- monoclinic F6 K2 Na1 Y1 [No. 14]: r2SCAN shear modulus 18.2 GPa, Young's modulus 48 GPa
- hexagonal B6 Cr1 Ta2 [No. 191]: r2SCAN net magnetic moment 0.27 μB/atom
- orthorhombic Cl4 Na2 V1 [No. 65]: r2SCAN+U volume 24.0 Å³/atom
- monoclinic Se5 Tl1 Y3 [No. 11]: r2SCAN+rVV10 volume 30.5 Å³/atom
- MgMnN2 [Pnma]: r2SCAN volume 10.7 Å³/atom
- cubic Al3 Pt8 Sc5 [No. 221]: PBE volume 16.8 Å³/atom
- cubic Pt1 Sr1 [No. 221]: r2SCAN formation energy -0.79 eV/atom
- cubic ordered CsHg0.5Zn0.5Cl3 [No. 225]: HSE06 calculated band gap 1.63 eV
- monoclinic Cu1 F8 Ta1 [No. 12]: r2SCAN formation energy -2.62 eV/atom
- triclinic Au1 F4 Hg1 [No. 2]: r2SCAN energy above competing phases 80 meV/atom
- tetragonal Mn1 Na1 Sb1 [No. 129]: HSE06 calculated band gap 1.33 eV
- cubic perovskite CaNiH3: PBEsol net magnetic moment 0.00 μB/atom
- trigonal Cs1 F6 La1 Tl2 [No. 164]: HSE06 volume 21.9 Å³/atom
- rhombohedral Cs1 Fe1 O4 Ti1 [No. 155]: r2SCAN+U density 3.41 g/cm³, energy above competing phases 40 meV/atom
- tetragonal Ga4 Ir2 Li1 [No. 123]: r2SCAN bulk modulus 147 GPa
- rhombohedral In1 S2 Ta1 [No. 160]: r2SCAN+rVV10 density 7.24 g/cm³, cohesive energy 5.28 eV/atom, states at Fermi level 0.375 per eV per atom